Calculated properties

Crystal, Space group, Case, Method, Result
LaSeO, Cmce, -, r2SCAN meta-GGA, median energy of the optical transitions 5.799 eV
Ni3Fe8Mn, Pmmm, external pressure of 5 GPa, GGA-PBEsol, net moment 2.0 μB per atom